RPBE run on Mo-terminated A15 Mo3Al(001) / 7 atomic planes of N-terminated rock-salt TiN(111) / Mo-terminated A15 Mo3Al(001) junction, lowest layer listed first, matched at 3:10:3 surface cells, strain within 3.1%, close-packed rows parallel (remark: the same calculation in r2SCAN missed its lab check; an idealized interface; a lower structure may exist) finished: work of adhesion between TiN and upper Mo3Al = 3.10 J/m²
RPBE run on hcp Ru(0001) / ZrAl(001) (CrB type) junction, stack given from the bottom upwards, 8:3 matched surface cells, coherency strain up to 2.8%, azimuthal misorientation 9° between successive crystals' close-packed rows (remark: the same calculation in r2SCAN missed its lab check; an idealized interface) finished: work of adhesion between lower ruthenium and upper ZrAl = 3.70 J/m²
r2SCAN run on fcc Rh(111)/hcp Ru(0001) (4 atomic layers)/fcc Rh(111) stack, listed from the bottom up, strained by up to 0.4%, close-packed rows parallel, the two leads twinned (remark: this method missed its lab check; an idealized interface; it has moments that may be an artifact) finished: Ru/upper Rh interface work of adhesion = 5.09 J/m²
rev-vdW-DF2 run on Ru(0001) under a methylated silica monolayer that faces it with 2 methyl groups and 2 hydroxyl groups per Si8O12 cell, model low-k film (remark: not checked against measurements; an idealized interface) finished: work of adhesion = 0.226 J/m²
PBEsol run on FCC Ir (111)/BCC W (110) (2 atomic layers)/FCC Ir (111) stack, stack listed bottom to top, 15:14:15 surface unit cells, maximum strain 1.8%, twist between close-packed rows of successive crystals 11° then 11°, leads twinned (remark: the same calculation in r2SCAN missed its lab check; an idealized interface) finished: W/upper Ir interface work of adhesion = 5.73 J/m²
PBEsol run on coincidence interface of tetragonal MoSi2(110) with Ta-terminated WC-type TaN(0001), near-coincidence 4:9 cell, rotated through 0.1°, TaN layer under 2.8% and 2.5% in-plane strain (remark: the same calculation in r2SCAN missed its lab check; an idealized interface) finished: work of adhesion = 4.80 J/m²
r2SCAN run on fcc Ir(111) / 7 atomic planes of N-terminated WC-type TaN(0001) / fcc Ir(111) junction, stack listed bottom to top, 16:13:16 surface unit cells, maximum strain 1.8%, twist between close-packed rows of successive crystals 14° then 14°, leads twinned (remark: this method missed its lab check; an idealized interface) finished: work of adhesion W_ad of the interface between TaN and the top Ir layer = 2.23 J/m²
PBEsol run on Ti-terminated C49 TiSi2(010) / 4 atomic planes of hcp Ru(0001) / Ti-terminated C49 TiSi2(010) junction, films in order from the bottom, supercell of 6/12/6 surface cells, strained ≤ 2.4% to match, close-packed rows of each film at 13° then 13° to those of the film below (remark: the same calculation in r2SCAN missed its lab check; an idealized interface) finished: work of adhesion (W_adh) of the upper TiSi2 to the Ru interlayer = 4.28 J/m²